Computed values

formula	space group	functional	remark	energy relative to the composition-weighted average of MgPt$_4$Pd$_4$ and MgPt$_4$Ni$_4$ in their I4/mmm forms [meV per atom]
MgPt$_4$Ni$_2$Pd$_2$	#44	vdW-DF2	doubtful	14.43